At the HSE06@PBE level, a sheet of WTe2 (+0.8% uniaxial strain in its plane, at right angles to a shortest lattice vector) (remark: doubtful: the step to a band edge, which was taken from another method's bands, may not hold here) shows an E_vac − E_CBM of 3.10 eV.

At the PET-OMat-S (machine-learned potential) level, NbTiSi4 (Pmma) (biaxial ε∥ = -1.5%, (001) plane) shows a cell volume per atom of 14.5 Å³/atom.

According to DFT (LDA), fluorite-type CoSi2 (at a pressure of 2 GPa) has a calculated bandgap energy of 0.00 eV.

At the PET-OMat-S (machine-learned potential) level, SnSiGe2 (Pmm2) shows a formation energy per atom of 0.33 eV per atom.

According to DFT (PBE), MnP-type FeP (biaxial ε∥ = +3%, (010) plane) (remark: doubtful) has a density of states within about 0.2 eV of the Fermi energy of 0.165 states/eV per atom.

According to BLYP, bcc In has a second-order elastic constant C44 of 3.79 GPa, a Poisson's ratio from the Hill-averaged bulk and shear moduli of 0.449, a longitudinal wave speed cL in a polycrystal of 2.087 km/s, a shear sound speed (polycrystalline) of 0.632 km/s and an elastic-constant Debye temperature TD of 67.61 K. Experimentally, In (A6 (tetragonal), I4/mmm) has a transverse speed of sound of 710 m/s. Experimentally, In (I4/mmm) has a longitudinal speed of sound of 2.56 km/s (polycrystal, 293 K) and a Debye temperature of 108 K. Experimentally, In (face-centered tetragonal, I4/mmm) has a Poisson's ratio of 0.46.

At the PET-OMat-S (machine-learned potential) level, NiAs-type MoN (P63/mmc) (biaxial ε∥ = +1%, (0001) plane) shows an energy difference ΔE with respect to the unstrained lattice of 3.613 meV per atom and an average in-plane stress (tensile positive) of 5.675 GPa.

At the DFT (PBEsol) level, Mg2ScSe3F (P-6m2) shows an a-axis lattice constant of 3.788 Å, a lattice constant c of 10.19 Å, a volumetric mass density of 4.583 g cm⁻³, an average distance from each atom to its closest neighbor of 2.551 Å, a minimum distance from Sc to its nearest neighbors of 2.187 Å and a maximum first-shell bond length around scandium of 2.187 Å.

According to PBE+U, TlCdVF7 (Cmcm) has a magnetic moment of 0.10 μB per atom.

At the DFT (LDA) level, GeSi13 (R3) shows an effective mass of electrons of 0.26 m_e.

At the DFT (PBEsol) level, an atomically thin sheet of GaBi3Te6 shows an average distance from each atom to its closest neighbor of 2.931 Å, a distance between the outermost atomic planes of 7.566 Å, an a-axis lattice constant of 4.224 Å, a lattice constant b of 7.422 Å and a mean bond length between the Ga site and its 6 nearest neighbours of 2.956 Å.

At the DFT (LDA) level, InGaS2 (P-6m2) shows a calculated direct gap Eg,dir of 1.002 eV.

At the AM05 level, HfTiV2O8 (P2) shows a density of states within about 0.4 eV of the Fermi energy of 0.394 states/eV per atom, an electron spin polarization in an energy window around EF of 90.42 % and a maximum local spin moment of 0.818 μ_B.

According to SevenNet-0 (machine-learned potential), Cd3MgS2Se2 (Amm2) has a K0 of 46 GPa.

At the PET-MAD-S 1.6 (machine-learned potential) level, Al2AsSb (P3m1) shows a cell volume per atom of 26.2 Å³/atom.

At the HSE06@PBE level, K4GeCS6 (Cm) (in the Ag4GeCS6 lattice) shows a calculated direct gap Eg,dir of 2.899 eV.